First-principles data

Compound & Symmetry & Case & Functional & Remark & Result \\
\hline
Lu$_{2}$IrCo & P4/mmm & - & LDA & doubtful: the smearing may have much effect on the result & net magnetic moment μ 0.0 μB/atom \\
ordered Mg$_{0.25}$Cd$_{0.25}$Hg$_{0.5}$Se & P3m1 & ordering with P3m1 symmetry, 30% of pairs unlike & PET-OMat-S (machine-learned potential) & - & formation energy per atom -0.6 eV atom⁻¹ \\
LaPt$_{4}$CuGa$_{2}$ & C2/m & +1.5% (001) biaxial strain & PBEsol & doubtful: it relaxed to a cell whose proportions differ from the given one's by over 8% & DOS near E$_{F}$ (about ±0.2 eV) 0.453 states/eV per atom; strain energy 6.322 meV/atom; average in-plane stress (tensile positive) 4.045 GPa \\
VMo2Si3C6 & P3m1 & - & MACE-MPA-0 (machine-learned potential) & - & min. optical phonon freq. at Γ (imag. as negative) -55.71 1/cm \\